## SiCl3OCH(CH3)2 on Si/Ti-terminated Ti5Si3(0001)
detailed balance with unit sticking on optB88-vdW//rev-vdW-DF2 results
remark: the same calculation in rev-vdW-DF2 missed its lab check on binding energies; the program warned about an electronic state; some starts fell apart, so it may be short-lived
log10(k_des/s⁻¹) at 200 °C: -9.3
log10(k_des/s⁻¹) at 300 °C: -4.6
log10(k_des/s⁻¹) at 400 °C: -1.3

## orthorhombic LaRhZn (Pnma), r2SCAN-relaxed structure, b < a < c
LAK results
⟨vF⟩: 3.80 ×10⁵ m/s

## cleavage of the Ti–O bond by aqueous HF2⁻ in the Ti(OH)2F-OTi(OH)3 cluster model of TiO2, 3 additional explicit water molecules, 1 M etchant, pathway in which the metal first binds the incoming group
LC-ωPBE-D3(BJ)/SMD//B3LYP-D4 results
remark: this method missed its lab check; includes the metal's uptake of water; the metal may hold too few waters; forms with a further bridge, which can be much lower, were left out
product-complex free energy at 25 °C, referenced to the free reactants: -41.8 kJ/mol

## amorphous mixed oxide of indium, gallium and zinc in the atomic proportions 1:1:2, In atom (neighbours O at 2.10, 2.10, 2.27 and 2.32 Å; nearest metal Zn at 2.84 Å; 1.92 Å from the defect) with the most spin in its sphere at an O vacancy (charge +1; the missing O was bonded to 1 In and 3 Zn; nearest metals Zn at 1.9 Å, In at 1.9 Å, Zn at 2.3 Å, Zn at 2.5 Å and Zn at 3.5 Å)
r2SCAN results
remark: not checked against measurements; a learned potential made the glass; this method's Ga and In couplings were 30 to 70% too small in two measured radicals; the isotropic part lacks core polarization; this form is never the stable one in HSE06
¹¹⁵In isotropic hyperfine coupling constant: 3289 MHz
principal ¹¹⁵In hyperfine coupling constant of least magnitude: 3209 MHz
middle eigenvalue of the In-115 hyperfine matrix (ordered by magnitude): 3211 MHz
principal value of A(¹¹⁵In) with the largest magnitude: 3447 MHz

## surface reaction SiHCH2CHCH2_ads → CH2CHCH2_ads + SiH_ads at the Ni/Si-terminated (111) surface of NiSi
harmonic transition-state theory on RPBE//rev-vdW-DF2 results
log10 of the backward rate constant in site⁻¹ s⁻¹ at 300 °C and unit coverages: -0.1

## MoO2Cl2* → MoO2Cl* + Cl* on the Si-terminated tetragonal MoSi2(112) surface
rev-vdW-DF2 results
remark: this method missed its lab check
Ea from the adsorbed reactant: 0.19 eV
saddle-point energy with respect to the gaseous reactant: -2.78 eV

## surface dissociation step CHCHCH* + * → CHCHC* + H* on Hf/N-terminated HfN(100)
harmonic transition-state theory on rev-vdW-DF2 results
remark: this method missed its lab check on barriers; the program warned about an electronic state; a much lower path may exist
log10 of the rate constant of the forward reaction in s⁻¹ at 200 °C: -1.9
log10 of the rate constant of the forward reaction in s⁻¹ at 300 °C: 0.7
log10 of the rate constant of the forward reaction in s⁻¹ at 400 °C: 2.5
log10 of the backward rate constant in site⁻¹ s⁻¹ at 300 °C and unit coverages: 4.9

## amorphous InGaZnO4 quenched at 3 K/ps, In atom (bonded to 5 O; 3.95 Å from the defect) at an O vacancy holding two H (charge +2; as one H on metal and a hydroxyl; the missing O was bonded to 1 In, 1 Ga and 1 Zn; nearest metals In at 2.0 Å, Ga at 2.0 Å, Zn at 2.5 Å, Zn at 2.9 Å and Ga at 2.9 Å)
HSE06 on r2SCAN geometries results
remark: such values missed their lab check, which had only other elements; a learned potential made the glass
¹¹⁵In quadrupolar coupling constant C_Q: -149 MHz

## oxygen vacancy near the Si4O5N2/Si(001) interface, 4.8 Å inside amorphous Si4O5N2 from interface 2, site with 2 bonds to Si, EF set at EV of Si, exchange with O2 molecules
HSE06 results
remark: one site in one model; probably a metastable form; not converged with the cell's size; not checked against measurements
formation energy, charge state +2: 6.08 eV

## pristine copper (111) substrate, C atom (in C6H6N; bonded to H and 2 C; one of 4 alike) of the adsorbed product of the step aniline → NHPh* + H* (aniline dissociates at a bond to H), θ = 1.14 nm⁻²
PBEsol ΔSCF on r2SCAN+rVV10 geometries results
remark: not checked against measurements; the product may have lower forms
C 1s core-electron binding energy shift (ΔCEBE) relative to C attached to H and 2 C in an isolated aniline molecule (adjacent heavy atoms at 1.39 and 1.40 Å), after adding the adsorbate-free slab's work function: -0.84 eV

## surface reaction CH3CH2OH_ads → CH2CH2OH_ads + H_ads on Mo(110) with 10.7 × 10¹⁴ cm⁻² of preadsorbed F, simulation cell of 1.12 nm² in the surface plane
optB88-vdW//rev-vdW-DF2 results
remark: the same calculation in rev-vdW-DF2 missed its lab check on clean surfaces' barriers; the layer has a lower arrangement that the search missed; the layer rearranges into a higher form than its reference, and a lower one may exist
Ea from the adsorbed reactant: 1.05 eV
Ea of the reverse step, with the products adsorbed apart as the reference: 1.00 eV
transition-state energy relative to that on the clean surface, both referenced to the gas phase: -0.07 eV

## amorphous SiO2 surface with an OH density of 4.1 nm⁻², reaction [C2H3O2]* + RuCp2 → C5H5* + [C2H3O2]Ru(C5H5) (RuCp2 = bis(cyclopentadienyl)ruthenium) at a full inhibitor layer of acetic acid (bound by AcOH + OH* → C2H3O2* + H2O; 3.4 per nm²), lateral cell area: 1.45 nm²
optB88-vdW//r2SCAN+rVV10 results
remark: not checked against measurements; from a constrained structure, not a true saddle; one patch of a glass that a learned potential made; the slab has a lower form
transition-state energy relative to the separated reactants: 2.88 eV
activation energy Ea referenced to the adsorbed state: 3.75 eV